Simulation summary

HfSiO₄(010) [Cmmm, #65], 13.1 Å thick
functional: DFT-r2SCAN
mean nearest-neighbour (NN) spacing: 1.838 angstrom
film thickness t from the outermost nuclear positions: 12.30 angstrom
shortest interatomic distance: 1.732 angstrom